First-principles data

compound; symmetry; system; theory; electronic DOS in a window of about ±0.4 eV centered on the Fermi energy [states/eV per atom]
CuSb3Sn2; Cc; In-for-Sn substitution (In_Sn) (site 2 of 2), 1 out of 12; r²SCAN; 0.173